crystal	symmetry	case	method	result
AlHf3N2	P63/mmc	-	r2SCAN	E_form -1.41 eV per atom
Ga3 Mn1	No. 136	(112) facet	r2SCAN	work function 4.30 eV
NiAs-type platinum monobismuthide	-	-	r2SCAN	ρ_calc 14.58 g cm⁻³; formation energy with respect to competing phases -54 meV/atom; cohesive energy per atom 4.26 eV per atom; density of states at the Fermi energy 0.44 per eV per atom
Fe1 Ga3 Tc2	No. 123	-	r2SCAN	ρ_calc 9.25 g cm⁻³; formation energy with respect to competing phases 199 meV/atom; cohesive energy per atom 4.32 eV per atom; density of states at the Fermi energy 0.83 per eV per atom